* BPSG with an atomic ratio B:P:Si = 3:2:14 (modeled as Si28B6P4O75), reaction B-O + NH3 → B-NH2 + H-O of one molecule with one B-O bond, at one 1.37 Å bond chosen for a low-energy saddle point, where the B under attack has 3 O neighbours and the leaving O has 1 B and 1 Si, its other bond lying at 144° to this one: r²SCAN+rVV10 (remark: this method missed its lab check on reaction energies; the glass is a bond-switching model) ΔG of reaction at 25 °C, 1 bar per gas 0.83 eV, ΔG of reaction at 400 °C, 1 bar per gas 1.49 eV, ΔG of reaction at 900 °C, 1 bar per gas 2.32 eV
* gaseous Nb(NtBu)Cl2, name: (tert-butylimido)dichloroniobium: ωB97M-V//ωB97X-D3(BJ) (remark: not checked against measurements; a ground state's spin is unsure) adiabatic electron affinity (AEA) 1.70 eV, first VDE of the corresponding monoanion 1.97 eV